DFT results

Calculations on PdLaGe2Si (I4mm) with HSE12s yield a density of states N(E) averaged over approximately EF ± 0.2 eV of 0.218 states/eV per atom.
Calculations on Hf4NiGe4 (C2/m) with PBEsol yield a density of states N(E) averaged over approximately EF ± 0.2 eV of 0.496 states/eV per atom, a Hill-averaged shear modulus GH of 85.42 GPa, a Young's modulus E in the Hill approximation of 216.0 GPa, an isotropic Poisson ratio (VRH) of 0.265, a longitudinal sound speed in the polycrystalline material of 4.787 km/s and a vt (polycrystal) of 2.709 km/s.
Calculations on Al2Zn3Mg2 (C2/m) with OFR2 yield a density of states N(E) averaged over approximately EF ± 0.2 eV of 0.306 states/eV per atom.
Calculations on an InFeHf2(110) slab (P4/mmm) (6.4 Å thick) with WC (remark: doubtful) yield a density of states N(E) averaged over approximately EF ± 0.2 eV of 0.979 states/eV per atom.
Calculations on a Cu5Pd2Rh(100) slab (I4/mmm) (7.6 Å thick) with LDA (remark: doubtful) yield a density of states N(E) averaged over approximately EF ± 0.2 eV of 0.917 states/eV per atom.
Calculations on a Ti3Se(010) slab (Cmcm) (4.7 Å thick) with PBEsol yield a density of states N(E) averaged over approximately EF ± 0.2 eV of 1.163 states/eV per atom.
Calculations on an Au2Pd8Te(100) slab (C2/m) (13.7 Å thick) with HSE06 yield a density of states N(E) averaged over approximately EF ± 0.2 eV of 0.480 states/eV per atom.
Calculations on a Ga2CuLaMg(100) slab (I-4m2) (4.3 Å thick) with WC yield a density of states N(E) averaged over approximately EF ± 0.2 eV of 0.873 states/eV per atom.